First-principles data

Mn2RuAl in F-43m was studied in r2SCAN, where its cell volume per atom equals 13.9 Å3/atom.

The (20$\bar{1}$) surface of scandium copper silicide Sc$_{2}$CuSi$_{2}$ in No. 12 was studied in r2SCAN, where its electron work function equals 3.24 eV.

alpha-NbO2 in I41/a was studied in GW (G₀W₀@HSE06), where its calculated band gap equals 1.78 eV. Measurements on it find a band gap of 0.88 eV.

Within r2SCAN, the (210) surface of yttrium iron germanide YFe$_{4}$Ge$_{2}$ in No. 136 is found to have a surface energy σ of 1.83 J/m2.

Within r2SCAN, the manganese gallium silicide MnGaSi in No. 139 is found to have a ΔE$_{f}$ of -0.11 eV atom⁻¹.

delafossite AgScO2 in R-3m was studied in the relaxation of a second structure type (r2SCAN), where its ΔE$_{g}$ (DFT) on going to the chalcopyrite phase equals -1.19 eV and its volume difference of the chalcopyrite polymorph relative to the original structure equals 11.3 %.

BiAsTeSe$_{2}$ in No. 160 was studied in HSE06, where its net magnetization equals 0.00 μ_B/atom.

CdZnSi2As4 in I-4 was studied in DD-RSH-CAM with spin-orbit coupling, where its calculated band gap equals 1.73 eV.

Within r2SCAN, the barium yttrium indium oxide Ba$_{6}$Y$_{2}$In$_{4}$O$_{15}$ in No. 13 is found to have a density of 6.02 g/cm³, an energy relative to competing phases of 29 meV atom⁻¹ and a cohesive energy per atom of 5.35 eV atom⁻¹.

Within r2SCAN+rVV10, ordered Hg$_{0.75}$Cd$_{0.25}$Te in No. 215 (remark: without spin-orbit coupling) is found to have a calculated band gap of 0.00 eV.

Within r2SCAN, Ta$_{11}$Al$_{4}$ intermetallic in No. 10 is found to have a ΔE$_{f}$ of -0.22 eV atom⁻¹.

Within r2SCAN, ZnAlBS$_{4}$ in No. 82 is found to have a shear modulus μ of 36 GPa and an E of 93 GPa.

The (001) surface of Hf2Co7 in Fmmm was studied in r2SCAN, where its electron work function equals 4.55 eV.

Within a fit to the RPA's screening (on r2SCAN's bands), the lanthanum vanadium oxide LaV$_{3}$O$_{9}$ in No. 11 is found to have a screening parameter μ of 1.37 Å⁻¹.

Ho4BS3 in Cmmm was studied in r2SCAN, where its relative excess of N(E) just below E$_{F}$ over N(E) just above equals -1.2 % and its smaller of the densities of states just below and just above the Fermi level equals 0.27 per eV per atom.

Within r2SCAN+rVV10, the (100) surface of ordered CdTe$_{0.25}$S$_{0.75}$ in No. 31 is found to have a surface energy σ of 0.47 J/m2.

Within r2SCAN, the strontium neodymium manganese oxide Sr$_{2}$NdMn$_{3}$O$_{9}$ in No. 15 is found to have a compression modulus of 184 GPa.

Within HSE06, SrCa2Sb2 in P-3m1 is found to have a calculated minimum direct band gap of 2.42 eV and a bandgap calculated with spin–orbit coupling (SOC) of 1.65 eV.

TiNb2C3 in C2/m was studied in PBEsol+DMFT at 600 K with a fixed double counting, paramagnetic, where its energy gap from paramagnetic DMFT equals 0.0 eV, its DMFT mass enhancement equals 1.07, its DMFT electronic specific heat coefficient per formula unit equals 5.2 mJ/(mol K²), its largest instantaneous local magnetic moment along one axis from DMFT equals 1.65 μB and its maximum persistent local magnetic moment along one axis in the paramagnetic state (DMFT) equals 0.03 μB.

Within r2SCAN+U, the titanium vanadium oxide TiV$_{2}$O$_{4}$ in No. 65 is found to have a net magnetization of 0.00 μ_B/atom.

Zr$_{4}$Ir intermetallic in No. 87 was studied in r2SCAN, where its net magnetization equals 0.00 μ_B/atom.

the bismuth scandium oxide Bi$_{3}$ScO$_{6}$ in No. 148 was studied in HSE06, where its K$_{HSE06}$ equals 66.9 GPa, its elastic shear modulus μ at the HSE06 level equals 37 GPa and its HSE06 Young's modulus equals 93 GPa.

the thallium zinc fluoride TlZnF$_{3}$ in No. 221 was studied in r2SCAN, where its compression modulus equals 87 GPa.

Within r2SCAN, MnFePd$_{6}$ intermetallic in No. 123 is found to have a net magnetization of 1.16 μ_B/atom.